Computed values

a-In-Zn-O (cation ratio In:Zn = 1:1), O atom (bonded to 4 In; 3.83 Å from the defect) at interstitial H (charge +1; as a hydroxyl; nearest metals Zn at 2.4 Å, Zn at 2.6 Å, In at 2.6 Å, In at 2.8 Å and In at 3.0 Å) | r2SCAN meta-GGA (remark: not checked against measurements; a learned potential made the glass; without the cell's charged background, about 0.2 eV higher per unit of positive charge; with the core hole its sign may differ) | O 1s binding energy shift in the initial-state approximation, relative to the O mean in the pristine film: -0.17 eV | initial-state chemical shift of the O 1s XPS binding energy from the same atom's defect-free value: 0.36 eV
C2H6 on tetragonal WSi2(112) with Si termination | detailed balance with unit sticking on r²SCAN+rVV10//rev-vdW-DF2 (remark: the same calculation in rev-vdW-DF2 missed its lab check on binding energies) | base-10 logarithm of the desorption rate constant in s⁻¹ at 200 °C: 11.7 | base-10 logarithm of the desorption rate constant in s⁻¹ at 300 °C: 12.0 | base-10 logarithm of the desorption rate constant in s⁻¹ at 400 °C: 12.1
a free-standing (110) film of 2 cation layers cut from tetragonal (P42/nmc) HfO2, indexed on a 3.6 × 3.6 × 5.2 Å cell, bare, held to its symmetry | one-shot HSE06 on r²SCAN+rVV10 orbitals and geometries (remark: this method missed its lab check; keeps its phase only while its symmetry is held; the k-mesh can miss a band edge) | ionisation energy from the bulk band edge (mean of both faces): 8.39 eV
Ir adatom on pristine freestanding monolayer h-BN, transition state for permeation through the layer | r²SCAN+rVV10 | distance from the sheet's mid-plane: 0.05 angstrom | Bader charge of Ir: 0.14 e | Hirshfeld atomic spin moment, Ir: 0.47 μ_B | M_tot: 1 μ_B | nearest-neighbour Ir–B distance: 1.88 angstrom | nearest-neighbour Ir–N distance: 1.99 angstrom
anatase TiO2 with 1 Gd for Ti and 1 interstitial H in 8 formula units, lowest arrangement found, stress-free, space group P1 | DD-PBE0 on r²SCAN+rVV10 geometries (remark: not checked against measurements; 4f levels left out) | calculated energy gap: 3.87 eV
a-In-Ga-O (cation ratio In:Ga = 3:1), In atom (bonded to 5 O; to 6 O without the defect; 2.48 Å from the defect) at an O vacancy (charge +2; the missing O was bonded to 3 In and 1 Ga; nearest metals Ga at 1.9 Å, In at 2.3 Å, In at 2.5 Å, In at 2.5 Å and In at 3.4 Å) | HSE06 on r²SCAN geometries (remark: such values missed their lab check, which had only other elements; a learned potential made the glass; includes a lasting rearrangement of the glass) | ¹¹⁵In quadrupolar coupling constant C_Q: -149 MHz
H⁻ + AlH2(NH3)⁺ ion-pair channel of gas-phase AlH3(NH3) under electron impact | CCSD(T)//ωB97X-D3(BJ) (remark: not checked against measurements) | 0 K thermochemical limit for the reaction: 8.53 eV
second transition state in the aqueous cleavage of the Si-Cl bond of Si(SiH3)3-Cl (a cluster model of silicon after a halogen's etch) by water (helped by HF), 3 further explicit waters, etchant at 1 mol/L, associative path; at this point: Si-Cl breaks and H transfer | ωB97M-V/SMD//B3LYP-D4 | Si(central)–Cl(leaving) Wiberg index: 0.21 | charge of the central Si in Knizia's intrinsic atomic orbital scheme: 0.37 e | IAO-derived partial atomic charge on the Cl being displaced: -0.66 e
the gas-phase dissociation AlH3(AsH3) → AlH3 + AsH3 | PBE0-D3(BJ)//ωB97X-D3(BJ) (remark: not checked against measurements) | BDE at 0 K: 0.53 eV
layered hexagonal AlN constrained to remain unbuckled with Sc/(total cations) = 50% and the dopants filling entire cation rows along the c direction, Al24Sc24N48 periodic cell, no epitaxial constraint, relaxed lattice | r²SCAN+rVV10 (remark: the same calculation in HSE06 missed its lab check) | calculated energy gap (counting any defect levels): 1.29 eV
W(110) with its terrace covered by 8.0 F per nm², etch step *WF3 + *F → WF4(g) (the W is an adatom, and takes F from the terrace), cell area 1.13 nm² | transition-state theory on r²SCAN+rVV10 (remark: not checked against measurements; a higher saddle may lie on the way; the products lie above the transition state) | log10 of the rate constant of the barrier-crossing step at 25 °C, with k in s⁻¹: -4.1 | log10 of the rate constant of the barrier-crossing step at 250 °C, with k in s⁻¹: 3.2 | log10 of the rate constant of the barrier-crossing step at 600 °C, with k in s⁻¹: 7.0
the reaction CH3NH2* → CH3NH* + H* on Ir(111) | harmonic transition-state theory on optB88-vdW//rev-vdW-DF2 (remark: the same calculation in rev-vdW-DF2 missed its lab check on barriers) | lg(k_fwd/s⁻¹) at 200 °C: 2.2 | lg(k_fwd/s⁻¹) at 300 °C: 4.1 | lg(k_fwd/s⁻¹) at 400 °C: 5.5 | log10 of the backward rate constant in site⁻¹ s⁻¹ at 300 °C and unit coverages: 6.0 | log10 of the reactive sticking coefficient at 300 °C: -0.5
gallium nitride GaN, fluorine-vacancy pair (F_{i}–Va_{Ga}), charge +1, spin 3/2, about C3v symmetry, nucleus: Ga with 4 N at 1.92 to 1.94 Å, 1.92 Å from the atom with the most spin, mean of 6 alike | HSE06 hybrid DFT (remark: a state with opposed spins is lower; the ground state is unsure; the isotropic part lacks core polarization) | isotropic hf interaction constant a of ⁶⁹Ga: -35.2 MHz | ⁶⁹Ga anisotropic hyperfine parameter b (A∥ = a + 2b): 0.37 MHz
HfF4 surface with (100) orientation, reaction Hf* + 4 F* + 3 HI(g) → Hf vacancy + HfFI3(g) + 3 HF(g) at a top Hf atom (originally bonded to 6 F), cell area 1.52 nm² | RPBE//r²SCAN+rVV10 (remark: r2SCAN+rVV10 missed its lab check on which materials etch) | net reaction energy per atom removed: 1.90 eV
gaseous WF2(OH), name: difluoro(hydroxo)tungsten | ωB97M-V//ωB97X-D3(BJ) (remark: a ground state's spin is unsure; spin-contaminated) | energy of the optimised cation relative to the vertically ionised molecule: -0.86 eV
isolated Cl⁰–K⁰ atom pair, lowest-energy electronic solution found, head-on encounter, energy as ECM | scalar-relativistic Hartree-Fock (remark: not checked against measurements) | distance of closest approach at 1 eV: 1.952 angstrom | distance of closest approach at 3 eV: 1.852 angstrom | distance of closest approach at 10 eV: 1.637 angstrom | distance of closest approach at 30 eV: 1.313 angstrom | distance of closest approach at 100 eV: 0.979 angstrom | distance of closest approach at 300 eV: 0.713 angstrom